First-principles data

compound	symmetry	system	theory	remark	substitution energy [eV]
CaYNi2As2	P-3m1	Zr substituting for Ca, 1 in 4	PET-MAD-S 1.6 (machine-learned potential)	-	0.3
Ti2VAu	P4/mmm	Pt substituting for Au, 1 in 8	r2SCAN+rVV10	-	-1.1
Zn2InPN4	Pmn21	Zr substituting for In, 1 in 4	r2SCAN+D3(BJ)-ATM	doubtful: it includes the strain energy of another functional's geometry	-1.8
monoclinic CsCdInP$_{2}$	C2/m	Se substitutional on P (SeP) (3-fold site), 1-in-12 replacement	PBEsol+D3(BJ)	doubtful: it includes the strain energy of another functional's geometry	-0.8